r2SCAN predicts that spinel Mg2VO4 has a largest atomic moment of 0.75 μB and a magnetisation of 0.00 T.

r2SCAN+U+rVV10 predicts that TlMoBr2Cl4 (space group C2) has a formation energy of -0.98 eV per atom.